r²SCAN+rVV10 run on Er2 Ge4 Zn1 (Amm2), (0 0 1) facet finished: E_surf = 1.20 J/m^2
r²SCAN+rVV10 run on Al2 Si1 Te1 (I-42d) finished: theoretical Kane energy at the minimum direct band gap = 0.00 eV